Simulation summary

Crystal; Symmetry; System; Method; Nearest-neighbour C–Mg distance, charge state -2 [Å]; Displacement of C from the lattice site in charge state -2 [Å]
ordered Mg₀.₇₅Cd₀.₂₅Te; P-43m, cubic; C_Cd defect, an ordered alloy; HSE; 2.19; 2.22